First-principles data

[HSE06 ΔSCF on r²SCAN+rVV10 geometries] α-cristobalite SiO2(101) slab with single (Q3) silanols at a coverage of 4.9 nm⁻², N atom (in C4H12N2Sn; bonded to 2 C and Sn; accepting an H bond from O) of the adsorbed product of the step O-Sn(NMe2)3* + H → O-Sn(NMe2)2* + HNMe2 (earlier: Sn(NMe2)4 binds at O-H and loses NMe2 as HNMe2), at a coverage of 0.61/nm² (remark: not checked against measurements; the product may have lower forms): core-level N 1s binding-energy shift (relative to N bonded to 2 C and Sn in gaseous Sn(NMe2)4) = 0.35 eV